First-principles data

Calculations on hexagonal Ba2PtCuSb2 (P-6m2) with r2SCAN+rVV10+SOC (remark: doubtful) yield a DOS near EF (about ±0.4 eV) of 0.359 states/eV per atom.